Relaxed structures from a DFT study of interstitial Cu at the In core of the perfect 60° dislocation in InP (F-43m)

They can include metastable forms and reference structures, such as a clean host or a free molecule. Learned potentials proposed many of the starting structures, and made any amorphous part.

The defect in the dipole's cell (CuIn288P288, charge -1), relaxed in r2SCAN:
577
Lattice="19.6787 -20.5315 -0.9592 23.5939 20.5315 0.4259 0 0 16.707" pbc="T T T"
In 26.351 -2.985 -0.174
P 23.929 -3.837 -0.13
In 19.02 -2.973 -0.12
P 16.686 -3.884 0.014
P 21.716 -7.249 0.108
P 29.101 -7.174 0.114
In 24.123 -6.396 0.061
P 21.515 -17.524 0.229
In 23.974 -16.647 0.213
P 24.14 -14.08 0.227
In 26.587 -13.242 0.226
P 26.649 -10.656 0.183
In 21.783 -9.809 0.195
In 29.087 -9.786 0.207
In 16.905 -6.419 0.2
In 31.536 -6.215 0.247
P 31.576 -3.558 0.162
P 11.416 -0.626 0.232
In 16.802 -16.68 0.294
In 19.345 -13.237 0.272
P 19.382 -10.681 0.264
P 16.949 -14.125 0.353
In 14.623 -9.849 0.406
P 14.549 -7.32 0.412
P 12.244 -10.714 0.548
In 12.055 -3.079 0.45
In 34.206 -2.907 0.504
P 42.143 -0.455 0.623
In 9.829 -6.613 0.651
P 34.98 -0.412 0.732
In 37.455 0.432 0.657
P 7.416 -7.329 0.782
P 9.799 -4.125 0.804
P 37.997 2.954 0.798
In 5.377 -2.924 0.948
In 35.856 7.301 0.908
In 33.443 4.063 0.966
P 33.439 6.57 1.021
In 1.32 0.475 1.132
P 31.082 3.194 1.084
In 31.02 10.687 1.123
P 6.046 -0.437 1.157
In 8.574 0.394 1.168
P 9.212 2.908 1.193
P 11.773 6.261 1.25
In 28.657 7.36 1.184
P 28.621 9.884 1.222
In 11.793 3.616 1.268
In 26.419 3.912 1.298
P 26.298 6.453 1.285
In 14.193 7.203 1.336
P 14.222 9.813 1.308
In 23.888 10.704 1.319
In 26.36 14.159 1.319
P 14.903 -0.558 1.441
P 16.847 2.95 1.425
P 24.085 2.972 1.417
In 19.252 3.821 1.444
P 19.116 6.384 1.382
In 21.517 7.25 1.364
P 21.497 9.81 1.361
In 16.657 10.665 1.365
P 16.749 13.245 1.406
P 23.968 13.257 1.373
In 19.19 14.092 1.42
P 26.572 16.706 1.422
P 19.441 16.652 1.534
In 21.887 17.552 1.494
P 22.117 -0.455 1.643
P 29.291 -0.42 1.634
In 17.244 0.4 1.593
In 24.481 0.434 1.607
In 22.593 -2.985 1.896
P 20.226 -3.857 1.984
P 27.654 -3.791 1.97
In 31.384 0.853 2.015
In 15.483 -3.005 2.086
P 25.371 -7.234 2.17
In 20.481 -6.402 2.187
In 27.794 -6.363 2.177
In 30.103 -2.888 2.19
In 20.349 -16.655 2.322
In 22.94 -13.226 2.316
P 22.992 -10.661 2.287
P 30.282 -10.712 2.313
In 25.416 -9.808 2.265
P 18.103 -7.28 2.289
P 17.928 -17.568 2.375
P 20.522 -14.097 2.356
In 18.186 -9.825 2.356
P 32.719 -7.132 2.385
In 15.799 -13.239 2.452
P 15.804 -10.7 2.483
In 13.361 -6.479 2.514
In 35.199 -6.376 2.514
P 13.209 -3.96 2.516
P 35.354 -3.796 2.635
In 37.888 -2.995 2.641
In 11.051 -9.91 2.654
P 11.016 -7.402 2.721
P 38.545 -0.484 2.744
In 41.001 0.434 2.713
In 6.295 -6.436 2.889
In 8.782 -3.17 2.924
In 34.006 0.671 2.861
In 36.937 3.911 2.898
P 6.385 -3.902 3.017
P 34.544 3.153 3.034
P 37.007 6.44 2.982
In 32.258 7.374 3.127
P 2.455 -0.417 3.213
In 4.921 0.474 3.239
In 29.911 4.056 3.186
P 32.221 9.887 3.196
P 9.523 -0.726 3.287
P 5.48 3.003 3.258
In 7.99 3.808 3.278
P 8.107 6.393 3.278
P 29.865 6.566 3.261
In 10.573 7.2 3.326
In 27.45 10.734 3.324
In 13.548 0.26 3.409
P 13.132 2.843 3.377
P 27.602 3.092 3.393
P 15.458 6.359 3.431
In 25.102 7.303 3.381
P 17.878 9.8 3.448
P 25.07 9.849 3.399
In 13.007 10.77 3.366
P 27.492 13.27 3.394
P 20.5 2.969 3.546
In 15.55 3.776 3.487
In 22.879 3.844 3.502
P 22.731 6.399 3.451
In 17.878 7.227 3.465
In 20.294 10.662 3.452
P 20.389 13.225 3.493
In 22.799 14.118 3.471
In 25.459 17.598 3.518
In 27.983 0.587 3.604
P 23.049 16.671 3.558
P 18.514 -0.46 3.72
P 25.69 -0.448 3.714
In 20.884 0.425 3.71
In 26.18 -2.991 3.92
P 23.799 -3.857 4.007
In 19.014 -2.977 4.06
In 24.102 -6.404 4.243
P 16.681 -3.888 4.193
P 21.698 -7.262 4.286
P 29.086 -7.183 4.29
P 21.515 -17.526 4.403
In 23.973 -16.65 4.388
P 24.138 -14.084 4.403
In 26.585 -13.247 4.402
P 19.373 -10.689 4.441
P 26.643 -10.662 4.363
In 21.772 -9.819 4.374
In 29.081 -9.792 4.387
In 16.902 -6.422 4.378
P 11.421 -0.626 4.413
In 16.795 -16.683 4.473
P 16.943 -14.129 4.53
In 19.339 -13.243 4.45
In 31.493 -6.168 4.456
P 31.432 -3.509 4.455
In 14.621 -9.851 4.584
P 14.547 -7.322 4.589
In 12.063 -3.078 4.63
P 12.243 -10.717 4.726
In 34.124 -2.895 4.738
In 9.832 -6.612 4.829
P 42.144 -0.457 4.787
In 37.443 0.43 4.843
P 34.962 -0.415 4.917
P 7.418 -7.326 4.96
P 9.807 -4.124 4.984
P 37.989 2.951 4.976
In 5.372 -2.924 5.123
In 33.441 4.056 5.148
In 35.854 7.298 5.086
P 33.439 6.565 5.2
P 6.045 -0.437 5.332
In 8.574 0.395 5.344
In 1.32 0.473 5.302
P 31.084 3.18 5.259
In 31.021 10.689 5.301
P 9.212 2.908 5.37
In 11.794 3.617 5.445
P 11.775 6.263 5.427
In 28.659 7.364 5.362
P 14.222 9.822 5.45
P 28.623 9.888 5.401
In 26.405 3.934 5.485
P 26.295 6.47 5.468
In 14.193 7.21 5.497
In 21.52 7.251 5.543
P 21.496 9.812 5.538
In 16.656 10.674 5.524
In 23.889 10.701 5.499
P 16.748 13.255 5.544
P 23.967 13.256 5.55
In 26.358 14.16 5.495
P 14.909 -0.558 5.622
P 16.851 2.951 5.602
P 24.083 2.971 5.6
In 19.257 3.821 5.625
P 19.118 6.385 5.559
In 19.191 14.093 5.577
P 19.442 16.653 5.648
P 26.566 16.707 5.594
In 21.887 17.551 5.641
P 29.173 -0.264 5.7
P 22.114 -0.454 5.83
In 17.25 0.401 5.777
In 24.479 0.431 5.792
P 27.371 -3.85 6.016
In 22.578 -2.985 6.087
P 20.214 -3.86 6.172
In 31.358 0.814 6.17
P 25.352 -7.256 6.35
In 27.773 -6.376 6.339
In 15.492 -3.005 6.271
In 29.667 -2.736 6.297
In 25.405 -9.822 6.445
In 20.476 -6.405 6.368
P 17.933 -17.567 6.55
In 20.351 -16.658 6.498
P 20.52 -14.101 6.533
In 22.937 -13.233 6.493
P 22.983 -10.671 6.465
P 30.289 -10.711 6.488
In 18.182 -9.829 6.534
P 18.099 -7.283 6.468
P 32.764 -7.173 6.519
In 15.795 -13.245 6.63
P 15.801 -10.705 6.661
In 13.363 -6.478 6.693
In 35.233 -6.38 6.673
P 13.216 -3.959 6.697
In 11.053 -9.908 6.831
P 35.473 -3.808 6.76
In 37.962 -2.997 6.782
P 11.018 -7.401 6.9
P 38.573 -0.481 6.912
In 41.018 0.435 6.883
In 6.294 -6.435 7.066
In 8.781 -3.169 7.1
In 33.99 0.64 7.052
In 36.926 3.899 7.079
P 6.382 -3.901 7.192
P 34.532 3.13 7.216
P 37.003 6.431 7.16
In 32.259 7.378 7.303
P 2.453 -0.417 7.386
In 4.92 0.474 7.414
P 5.479 3.004 7.434
In 29.921 4.058 7.356
P 29.868 6.569 7.436
P 32.223 9.891 7.373
P 9.522 -0.726 7.463
In 7.99 3.809 7.454
P 8.107 6.394 7.455
In 10.573 7.202 7.503
In 13.024 10.748 7.522
In 27.449 10.735 7.503
In 13.549 0.261 7.587
P 13.133 2.844 7.553
P 27.597 3.129 7.58
P 15.455 6.365 7.599
P 22.732 6.401 7.633
In 17.876 7.234 7.637
In 25.105 7.3 7.574
P 17.871 9.809 7.615
P 25.07 9.847 7.583
In 20.289 10.669 7.626
P 27.49 13.272 7.571
In 22.793 14.121 7.643
P 20.507 2.97 7.73
In 15.55 3.781 7.66
In 22.886 3.846 7.688
P 20.382 13.233 7.661
P 23.037 16.676 7.721
In 25.45 17.599 7.689
In 27.975 0.635 7.787
P 18.523 -0.458 7.906
P 25.707 -0.46 7.897
In 20.895 0.425 7.902
In 26.159 -3.021 8.126
P 23.78 -3.864 8.21
In 19.03 -2.974 8.258
P 29.152 -7.141 8.446
In 24.102 -6.411 8.423
P 16.694 -3.884 8.381
P 26.66 -10.65 8.537
P 21.697 -7.264 8.466
P 21.52 -17.523 8.58
In 16.805 -16.68 8.649
In 23.977 -16.645 8.566
P 24.145 -14.078 8.58
In 19.342 -13.242 8.627
In 26.592 -13.237 8.58
P 19.373 -10.688 8.619
In 21.772 -9.82 8.552
In 29.099 -9.759 8.557
In 16.905 -6.42 8.558
P 32.056 -3.707 8.585
P 11.42 -0.625 8.589
P 16.947 -14.127 8.708
In 31.652 -6.27 8.659
In 14.624 -9.849 8.762
P 14.55 -7.32 8.768
In 12.062 -3.078 8.807
P 12.246 -10.714 8.903
In 9.831 -6.611 9.006
In 34.49 -2.956 8.984
P 42.153 -0.454 8.964
In 37.488 0.436 9.017
P 7.416 -7.326 9.137
In 29.65 -2.672 9.12
P 35.039 -0.413 9.089
P 9.805 -4.123 9.16
P 38.002 2.958 9.154
In 5.366 -2.923 9.297
In 33.446 4.067 9.322
In 35.859 7.301 9.263
P 31.09 3.196 9.434
P 33.443 6.573 9.376
P 6.042 -0.437 9.507
In 8.57 0.394 9.519
In 1.326 0.476 9.479
P 9.211 2.907 9.546
In 28.66 7.362 9.539
In 31.02 10.69 9.477
In 11.792 3.616 9.62
P 11.775 6.261 9.602
P 14.222 9.814 9.626
P 28.622 9.886 9.578
In 26.426 3.914 9.7
P 19.114 6.391 9.733
P 26.302 6.455 9.661
In 14.194 7.207 9.671
In 21.517 7.255 9.721
P 21.49 9.817 9.713
In 16.654 10.671 9.7
In 23.884 10.706 9.677
P 16.756 13.252 9.721
P 23.96 13.261 9.725
In 26.353 14.162 9.671
P 14.91 -0.556 9.8
P 16.85 2.955 9.778
P 24.094 2.97 9.787
In 19.256 3.826 9.801
In 19.197 14.099 9.755
P 19.458 16.659 9.831
P 26.558 16.71 9.767
In 21.899 17.554 9.819
P 29.227 -0.252 9.857
P 22.142 -0.454 10.023
In 17.25 0.404 9.955
In 24.509 0.432 9.971
P 27.566 -3.78 10.202
In 22.624 -2.982 10.314
In 31.42 0.821 10.297
P 20.249 -3.85 10.371
P 25.399 -7.222 10.516
In 20.483 -6.398 10.548
In 27.835 -6.336 10.495
In 15.492 -3.002 10.45
P 23.001 -10.655 10.639
In 25.425 -9.796 10.614
P 18.106 -7.277 10.647
P 17.943 -17.561 10.727
In 20.36 -16.651 10.675
P 20.529 -14.093 10.709
In 22.947 -13.22 10.669
P 30.291 -10.713 10.661
In 18.187 -9.824 10.713
Cu 31.714 -3.515 10.718
In 15.8 -13.241 10.807
P 15.806 -10.701 10.839
P 32.812 -7.249 10.762
In 13.363 -6.478 10.87
In 35.268 -6.413 10.876
P 13.216 -3.958 10.874
In 11.051 -9.909 11.008
In 38.064 -3.005 11.021
P 11.018 -7.401 11.076
P 35.622 -3.855 11.064
P 38.602 -0.475 11.098
In 41.038 0.439 11.067
In 6.29 -6.435 11.243
In 34.032 0.639 11.208
In 8.773 -3.169 11.274
In 36.933 3.904 11.255
P 37.008 6.436 11.337
P 6.375 -3.901 11.367
P 34.54 3.135 11.387
In 29.915 4.05 11.528
In 32.256 7.376 11.478
P 32.221 9.889 11.549
P 9.516 -0.726 11.638
P 2.454 -0.415 11.566
In 4.92 0.474 11.592
P 5.48 3.004 11.612
In 7.989 3.808 11.631
P 8.107 6.392 11.632
P 29.865 6.561 11.613
P 13.129 2.844 11.729
In 10.571 7.201 11.677
In 13.043 10.696 11.731
In 27.446 10.735 11.679
P 27.486 13.273 11.747
In 13.543 0.261 11.76
P 27.637 3.025 11.773
In 15.546 3.781 11.835
P 15.451 6.365 11.777
P 22.731 6.402 11.81
In 17.872 7.234 11.814
In 25.105 7.3 11.754
P 17.869 9.808 11.795
P 25.066 9.848 11.76
In 20.286 10.671 11.803
P 20.381 13.236 11.842
In 22.792 14.127 11.822
P 20.505 2.973 11.906
In 22.886 3.846 11.867
P 23.039 16.681 11.905
In 25.452 17.601 11.869
In 28.068 0.498 12.023
P 18.528 -0.454 12.082
P 25.745 -0.456 12.097
In 20.901 0.43 12.078
In 26.37 -2.967 12.337
P 23.944 -3.83 12.403
In 19.033 -2.97 12.438
P 21.724 -7.244 12.638
P 29.137 -7.154 12.629
In 24.133 -6.39 12.588
P 16.696 -3.88 12.558
In 23.979 -16.644 12.744
P 26.659 -10.65 12.711
In 21.786 -9.805 12.725
In 29.097 -9.768 12.73
In 16.906 -6.417 12.735
P 21.522 -17.521 12.759
In 16.806 -16.678 12.824
P 24.145 -14.076 12.757
In 19.348 -13.235 12.802
In 26.592 -13.237 12.755
P 19.386 -10.678 12.795
In 31.617 -6.276 12.824
P 11.415 -0.625 12.762
P 16.953 -14.123 12.884
In 14.624 -9.847 12.938
P 14.551 -7.318 12.944
P 31.863 -3.678 12.88
In 12.055 -3.078 12.98
P 12.246 -10.713 13.08
In 34.365 -2.951 13.12
In 9.829 -6.613 13.181
P 42.162 -0.451 13.153
In 37.479 0.432 13.188
P 7.415 -7.328 13.312
P 9.799 -4.125 13.333
P 35.02 -0.42 13.266
P 38.003 2.956 13.329
In 35.858 7.303 13.438
In 5.364 -2.923 13.476
In 33.448 4.065 13.493
P 31.085 3.202 13.612
P 33.441 6.572 13.55
P 6.04 -0.437 13.686
In 8.568 0.394 13.697
In 1.332 0.478 13.662
P 9.209 2.906 13.723
In 28.657 7.358 13.714
In 31.018 10.688 13.653
In 11.79 3.614 13.797
P 11.772 6.258 13.779
P 26.307 6.433 13.829
P 14.233 9.787 13.835
P 28.62 9.883 13.753
In 26.352 14.163 13.849
In 26.444 3.886 13.857
P 19.109 6.393 13.91
In 14.197 7.187 13.863
In 21.512 7.258 13.894
P 21.488 9.819 13.89
In 16.663 10.653 13.893
In 23.881 10.711 13.852
P 16.772 13.23 13.93
P 23.958 13.265 13.904
In 19.208 14.088 13.949
P 26.556 16.711 13.949
P 14.903 -0.555 13.972
P 16.843 2.957 13.953
P 24.1 2.968 13.96
In 19.248 3.828 13.974
In 21.933 17.554 14.025
P 29.331 -0.43 14.145
In 17.242 0.407 14.124
P 19.508 16.643 14.068
P 22.149 -0.458 14.192
In 24.516 0.431 14.161
P 20.278 -3.844 14.535
P 27.707 -3.788 14.486
In 22.663 -2.984 14.463
In 31.421 0.856 14.506
In 15.48 -3.002 14.62
In 30.165 -2.892 14.641
P 25.391 -7.225 14.694
In 20.492 -6.394 14.719
In 27.824 -6.366 14.692
In 22.945 -13.219 14.845
P 23 -10.654 14.815
P 30.285 -10.713 14.84
In 25.424 -9.8 14.79
P 18.113 -7.273 14.821
P 17.938 -17.563 14.904
In 20.356 -16.651 14.852
P 20.527 -14.093 14.886
In 18.192 -9.819 14.887
P 32.783 -7.219 14.938
In 15.804 -13.235 14.982
P 15.81 -10.696 15.014
In 13.36 -6.478 15.045
P 13.207 -3.959 15.047
In 35.246 -6.411 15.055
In 11.05 -9.91 15.184
P 35.514 -3.842 15.206
In 37.993 -3 15.188
In 41.023 0.438 15.245
P 11.015 -7.402 15.252
P 38.577 -0.478 15.276
In 6.292 -6.436 15.419
In 34.031 0.672 15.379
In 36.942 3.915 15.429
P 6.378 -3.902 15.543
In 8.775 -3.17 15.45
P 37.012 6.444 15.512
P 34.549 3.157 15.563
P 2.456 -0.415 15.749
In 29.91 4.053 15.713
In 32.257 7.373 15.655
P 32.22 9.887 15.725
P 9.517 -0.727 15.815
In 4.922 0.475 15.772
P 5.479 3.005 15.79
In 7.989 3.809 15.808
P 8.106 6.394 15.809
P 29.864 6.563 15.79
In 13.543 0.261 15.937
P 13.129 2.843 15.906
P 27.637 3.014 15.947
In 10.571 7.2 15.854
In 25.103 7.301 15.912
P 25.067 9.848 15.927
In 13.029 10.711 15.91
In 27.448 10.734 15.853
P 27.489 13.27 15.922
In 15.547 3.776 16.018
In 22.878 3.847 16.032
P 15.454 6.359 15.968
P 22.729 6.403 15.979
In 17.874 7.228 15.998
P 17.874 9.8 15.987
In 20.29 10.665 15.988
P 20.386 13.228 16.036
In 22.795 14.124 16.007
P 20.499 2.972 16.073
P 23.051 16.676 16.111
In 25.461 17.6 16.059
P 18.515 -0.456 16.247
In 20.886 0.428 16.237
In 28.077 0.491 16.199
P 25.749 -0.465 16.275
